Simulation summary

With DFT-r2SCAN, we obtain for SrCuSeF in P4/nmm a formation energy of -2.26 eV/atom.